GaAgTe2 [I-42d, tetragonal], Ga antisite on the Te site by r2SCAN+rVV10 with HSE06 band edges (remark: further charges may be stable) -> unpaired electrons (charge 0) 1, unpaired electrons (charge -1) 0.00
orthorhombic Sb2Se3 [Pnma, orthorhombic], Al atom occupying a Sb lattice site, on the 4c site with fractional coordinates (0.25, 0.25, 0.44) by r2SCAN+rVV10 with HSE06 band edges (remark: further charges may be stable; The perfect crystal gains by a distortion that a defect or a carrier set off in another calculation, so it is probably unstable at 0 K, and these numbers are for the undistorted form) -> unpaired electrons (charge 0) 0.00, unpaired electrons (charge -1) 1, unpaired electrons (charge -2) 0.00